First-principles data

an Al vacancy near the interface of SiO2 on the polar faces of Al0.25Ga0.75N, 0.6 Å into the Al0.25Ga0.75N from interface 1, the metal face, (0001), of Al0.25Ga0.75N against SiO2, at a site bonded to 3 N + 1 O; r2SCAN (remark: one site in one model; a metastable level in HSE06; includes a wider rearrangement of the stack; the same calculation in HSE06 missed its lab check); ε(+2/+1) − E_VBM, Al0.25Ga0.75N: 1.14 eV
V_O–2H complex near the Al2O3/Al0.25Ga0.75N(0001) interface, 0.8 Å deep in a-Al2O3 on Ga-face Al0.25Ga0.75N (0001), interface 1; HISS (remark: one site in one model; a metastable level in HSE06; the passivant doesn't stay bonded at the defect; includes a wider rearrangement of the stack; its depth differs with its charge; the same calculation in HSE06 missed its lab check); ε(+4/+3) − E_VBM, Al0.25Ga0.75N: 3.08 eV; ε(+3/+2) − E_VBM, Al0.25Ga0.75N: 1.27 eV
a Ga vacancy near the interface of Si3N4 on the polar faces of Al0.25Ga0.75N, 3.2 Å into the Al0.25Ga0.75N from interface 1, the metal face, (0001), of Al0.25Ga0.75N against Si3N4; HSE06 (remark: one site in one model; the defect moves or rebonds away from this site; this method missed its lab check); ε(+4/+3) − E_VBM, Al0.25Ga0.75N: 0.16 eV; ε(+3/0) − E_VBM, Al0.25Ga0.75N: 0.99 eV
V_Ga near the interface of pseudomorphic Al0.25Ga0.75N on GaN(0001), d = 3.5 Å into Al0.25Ga0.75N from interface 2, (000-1) N-face of GaN abutting Al0.25Ga0.75N, NN: 4 N; HSE06 (remark: one site in one model; this method missed its lab check); ε(-1/-2) − E_VBM, Al0.25Ga0.75N: 1.94 eV; (-1/-2) charge transition level below the CBM of Al0.25Ga0.75N: 1.77 eV; ε(-2/-3) − E_VBM, GaN: 2.11 eV; (-2/-3) charge transition level below the CBM of GaN: 1.10 eV; ε(-2/-3) − E_VBM, Al0.25Ga0.75N: 2.36 eV; (-2/-3) charge transition level below the CBM of Al0.25Ga0.75N: 1.36 eV